With r2SCAN+SOC, we obtain for Rb2NaHgF6 in Fm-3m a formation energy of -2.34 eV per atom.

With GGA-PBEsol, we obtain for NaBrF4 in I-4, No. 82 (remark: doubtful) a calculated smallest direct gap of 3.475 eV.

Calculations on Li2CaOS in P4/mmm, No. 123 with SevenNet-l3i5 (machine-learned potential) yield a shear modulus (Hill average) of 43.18 GPa, a Young's modulus (Hill average) of 107.0 GPa, an elastic constant C11 of 122.3 GPa, an elastic constant C12 of 54.47 GPa, an elastic constant C13 of 31.58 GPa and an elastic constant C33 of 133.9 GPa.

Calculations on SOCl2 in P2_1/m, No. 11 with HSE06+D3(BJ) yield a formation energy of -0.67 eV per atom.

With MACE-MPA-0 (machine-learned potential), we obtain for Hf2CuGe in P4/mmm, No. 123 a bulk modulus of 122 GPa.

Calculations on CsScSeTe in R3m with r²SCAN yield a formation energy of -1.63 eV per atom.

With AM05, we obtain for NaLi2BrI2 in I4/mmm (at 3 GPa) a volume of 23.9 Å³ per atom.

With r²SCAN, we obtain for BaSrLaRuO6 in R3, No. 146 (uniaxial strain ε = +1.5% along [11-20]) (remark: not the ground state) a volume of 15.3 Å³ per atom.